Simulation summary

With TM, we obtain for BaPt3Cu2 (P6/mmm) a density of states within about 0.2 eV of the Fermi level of 0.487 states/eV per atom.
With MACE-MPA-0 (machine-learned potential), we obtain for Ag2CuAl4 (R3m) (-2% (0001) biaxial strain) an energy relative to the unstrained cell of 5.841 meV/atom and a mean in-plane stress, positive in tension of -3.134 GPa.
With PBEsol, we obtain for CaB2S4 (I4/m) a hole mass (harmonic mean over directions) of 0.954 m_e, a shear modulus (Hill average) of 15.42 GPa, a Young's modulus (Hill average) of 40.28 GPa, an elastic constant C11 of 66.04 GPa and an elastic constant C12 of 21.18 GPa.
With MACE-MPA-0 (machine-learned potential), we obtain for ZrNb3Mo3Al (R3) a lowest optical phonon at the zone centre (negative if imaginary) of 88.12 cm⁻¹.
With PBEsol, we obtain for Ba2CuOsO6 (I4/m) (-4.5% biaxial strain in the (001) plane, other dimensions held) a density of states within about 0.2 eV of the Fermi level of 0.622 states/eV per atom, a spin polarisation near the Fermi level of 50.03 %, a largest spin moment on one atom of 0.508 μB and a mean in-plane stress, positive in tension of -17.14 GPa.
Calculations on BaRh2S6 (P-31m) with PBEsol yield a lowest optical phonon at the zone centre (negative if imaginary) of -79.94 cm⁻¹.
With HSE06, we obtain for MgAuSn2 (Cmcm) (remark: doubtful: it includes the strain energy of another functional's geometry) a formation energy of -0.13 eV/atom.
With PBEsol, we obtain for La2AsTe (P63/mmc) a lowest optical phonon at the zone centre (negative if imaginary) of 53.54 cm⁻¹.